DFT-r2SCAN gives an O atom (bonded to 1 In, 2 Ga and 1 Zn at 1.90 to 2.36 Å) in a-InGaZnO₄ cooled at a rate of 3 × 10¹² K/s (quenched sample no. 5, free of defects) (remark: such values missed their lab check; a learned potential made the glass) a quadrupole coupling C_Q of ¹⁷O of 4.79 MHz and a field-gradient asymmetry η of 0.87.